First-principles data

Calculations on PdPtAuCu2 in Cm (at 2.5 GPa) with EAM (force field) (remark: without LO-TO splitting) yield an ω$_{max}$(Γ) of 207 cm^-1.